First-principles data

* Cu (Fm-3m, cubic), Te substituting for Cu at the unstable stacking fault for 1/2[1-10] slip on (110): PBEsol on r²SCAN geometries (remark: not checked against measurements) segregation energy at the site closest to the fault plane (negative = bound) -0.397 eV
* C1 Si1 (P6₃mc, hexagonal), aluminum occupying the carbon site at a single Shockley fault with (3,1) stacking on the (0001) plane, polytype 4H, Zhdanov numbers along the outward normal of the Si face, net charge -1: HSE06 on r²SCAN geometries (VASP) (remark: not checked against measurements; uncertain by about 0.005 eV from the potential step across the fault) energy change on moving the guest from a bulk cubic site on its lower-energy side of the polar fault to the site nearest the fault plane (negative if bound) -0.099 eV
* one Ni atom filling a single Co vacancy 0.1 Å beneath the Co/Si-terminated (100) facet of CoSi: BEEF-vdW on rescaled rev-vdW-DF2 geometries (remark: the same calculation in rev-vdW-DF2 missed its lab check on pure metals) energy of segregation from the corresponding site 4.3 Å deep to this site (negative if favorable) -0.39 eV
* Mo (Im-3m, cubic), Ru replacing Mo at the coherent twin interface with (112) twin plane: r²SCAN (remark: not checked against measurements) segregation energy at the site closest to the fault plane (negative = bound) -0.410 eV, ΔE_seg (most favorable site near the fault, negative = segregation favored) -0.446 eV
* Ru (P6₃/mmc, hexagonal), As replacing Ru at the coherent twin interface with (10-11) twin plane: PBEsol on r²SCAN geometries (remark: not checked against measurements) segregation energy at the smaller site in the fault plane (negative = bound) -0.824 eV
* In1 P1 (F-43m, cubic), Te substituting for P at the (110) antiphase boundary, after in-plane rigid-body translation from the ideal configuration, in the +1 charge state: r²SCAN (remark: not checked against measurements; the reference site may not be converged) segregation energy at the site closest to the fault plane (negative = bound) 0.342 eV, ΔE_seg (most favorable site near the fault, negative = segregation favored) 0.026 eV
* Al3 Sc1 (Pm-3m, cubic), W replacing Al at an intrinsic superlattice stacking fault with (111) fault plane, R = 1/3[-1-12]: r²SCAN (remark: not checked against measurements) segregation energy at the site closest to the fault plane (negative = bound) -0.219 eV, Δγ per 1% of sites (dilute random solution estimate) -12.9 mJ/m²
* Ge (Fd-3m, cubic), Li interstitial at the (111) intrinsic stacking fault, defect charge of +1: r²SCAN (VASP) (remark: not checked against measurements; the reference site may not be converged) ΔE_seg, most favourable site in the fault, negative values favouring segregation -0.110 eV
* GaAs (F-43m), Sb on Ga's site at the extrinsic stacking fault on (111), charge 0: r²SCAN (VASP) (remark: not checked against measurements) segregation energy at the site closest to the fault plane (negative = bound) -0.176 eV, ΔE_seg (most favorable site near the fault, negative = segregation favored) -0.182 eV, change in the fault energy per 1% of sites (of the Ga sites, estimated for a dilute random solution) -5.2 mJ/m²
* Al1 Ru1 (Pm-3m, cubic), Mn substituting for Al at the (110) antiphase boundary, fault vector 1/2[1-11], slid laterally off the ideal configuration: RPBE on r²SCAN geometries (remark: not checked against measurements) segregation energy at the site closest to the fault plane (negative = bound) 0.025 eV
* AlN (P63mc), O on N's site at the prismatic stacking fault on (11-20), with a shift of 1/2[1-101], charge +1: r²SCAN (remark: not checked against measurements) segregation energy at the site closest to the fault plane (negative = bound) -0.267 eV
* Si (Fd-3m, cubic), Pb_Si at the ESF on the (111) plane, defect charge of 0: PBEsol on rescaled r²SCAN geometries (VASP) (remark: not checked against measurements) segregation energy at the site closest to the fault plane (negative = bound) -0.003 eV, ΔE_seg (most favorable site near the fault, negative = segregation favored) -0.068 eV